DFT results

Q: What does r2SCAN give for Ir2Cu3Al3 (space group P3m1) (+0.5% biaxial strain in the (0001) plane)?
A: The volume is 14.4 Å³ per atom.

Task: estimate the PBEsol result for MnFe2Ni (space group P4/mmm) (remark: doubtful).
Answer: length of lattice vector a 2.443 Å, length of lattice vector c 7.038 Å, density 8.910 g/cm³, mean distance to the closest neighbouring atom 2.443 Å, shortest Fe–neighbor distance in the first coordination shell 2.443 Å and longest Fe bond length in the first coordination shell 2.482 Å